Simulation summary

Q: What does detailed balance with unit sticking on optB88-vdW//rev-vdW-DF2 give for P(CH₃)₃ adsorbed on θ-CuAl₂(101) (Al/Cu-terminated) (remark: the same calculation in rev-vdW-DF2 missed its lab check on binding energies)?
A: The log10 of the thermal desorption rate constant k_des in s⁻¹ at 200 °C is 4.4, the log10 of the thermal desorption rate constant k_des in s⁻¹ at 300 °C is 6.4 and the log10 of the thermal desorption rate constant k_des in s⁻¹ at 400 °C is 7.8.

Q: What does detailed balance with unit sticking on optB88-vdW//rev-vdW-DF2 give for Al(C₂H₅)₃ adsorbed on the Al-terminated NiAl(100) surface (remark: the same calculation in rev-vdW-DF2 missed its lab check on binding energies; some starts fell apart, so it may be short-lived)?
A: The log10 of the thermal desorption rate constant k_des in s⁻¹ at 200 °C is 2.7, the log10 of the thermal desorption rate constant k_des in s⁻¹ at 300 °C is 5.4 and the log10 of the thermal desorption rate constant k_des in s⁻¹ at 400 °C is 7.3.

Task: estimate the detailed balance with unit sticking on optB88-vdW//rev-vdW-DF2 result for Al(N(CH3)2)2(iPr-amd) adsorbed on Al-terminated Ni2Al3(10-11) (iPr-amd: N,N'-diisopropylacetamidinate) (remark: the same calculation in rev-vdW-DF2 missed its lab check on binding energies).
Answer: log10 of the thermal desorption rate constant k_des in s⁻¹ at 200 °C -4.1, log10 of the thermal desorption rate constant k_des in s⁻¹ at 300 °C 0.5 and log10 of the thermal desorption rate constant k_des in s⁻¹ at 400 °C 3.7

Q: What does detailed balance with unit sticking on RPBE//rev-vdW-DF2 give for Cu(iPr-amd) adsorbed on Al/Cu-terminated η2-CuAl(001) (axes b < c < a) (iPr-amd: N,N'-diisopropylacetamidinate) (remark: the same calculation in rev-vdW-DF2 missed its lab check on binding energies)?
A: The log10 of the thermal desorption rate constant k_des in s⁻¹ at 200 °C is -7.5, the log10 of the thermal desorption rate constant k_des in s⁻¹ at 300 °C is -2.8 and the log10 of the thermal desorption rate constant k_des in s⁻¹ at 400 °C is 0.5.

Q: What does detailed balance with unit sticking on r2SCAN+rVV10//rev-vdW-DF2 give for Al(MeCp) adsorbed on Al-terminated D023-ZrAl3(110) (remark: the same calculation in rev-vdW-DF2 missed its lab check on binding energies)?
A: The log10 of the thermal desorption rate constant k_des in s⁻¹ at 200 °C is -5.8, the log10 of the thermal desorption rate constant k_des in s⁻¹ at 300 °C is -1.9 and the log10 of the thermal desorption rate constant k_des in s⁻¹ at 400 °C is 0.9.

Q: What does detailed balance with unit sticking on optB88-vdW//rev-vdW-DF2 give for cyclo[CH2CH2CH2CH2CH2] adsorbed on Co/Si-terminated CoSi2(110) (remark: the same calculation in rev-vdW-DF2 missed its lab check on binding energies)?
A: The log10 of the thermal desorption rate constant k_des in s⁻¹ at 200 °C is 9.8, the log10 of the thermal desorption rate constant k_des in s⁻¹ at 300 °C is 10.8 and the log10 of the thermal desorption rate constant k_des in s⁻¹ at 400 °C is 11.5.

Task: estimate the detailed balance with unit sticking on optB88-vdW//rev-vdW-DF2 result for cyclic CH₂CH₂CH₂CH₂CH₂CH₂CHCH adsorbed on the Ir(100) surface (remark: the same calculation in rev-vdW-DF2 missed its lab check on binding energies).
Answer: log10 of the thermal desorption rate constant k_des in s⁻¹ at 200 °C -3.2, log10 of the thermal desorption rate constant k_des in s⁻¹ at 300 °C 0.5 and log10 of the thermal desorption rate constant k_des in s⁻¹ at 400 °C 3.1

Task: estimate the detailed balance with unit sticking on rev-vdW-DF2 result for BF3 adsorbed on Rh(100) (remark: this method missed its lab check on binding energies).
Answer: log10 of the thermal desorption rate constant k_des in s⁻¹ at 200 °C 12.8, log10 of the thermal desorption rate constant k_des in s⁻¹ at 300 °C 13.0 and log10 of the thermal desorption rate constant k_des in s⁻¹ at 400 °C 13.1

Task: estimate the detailed balance with unit sticking on r2SCAN+rVV10//rev-vdW-DF2 result for Al(CH3CH(CH2)CH3)2Cl adsorbed on Al/Ru-terminated RuAl(110) (remark: the same calculation in rev-vdW-DF2 missed its lab check on binding energies; the slab's lower magnetic state isn't used).
Answer: log10 of the thermal desorption rate constant k_des in s⁻¹ at 200 °C -11.8, log10 of the thermal desorption rate constant k_des in s⁻¹ at 300 °C -6.3 and log10 of the thermal desorption rate constant k_des in s⁻¹ at 400 °C -2.5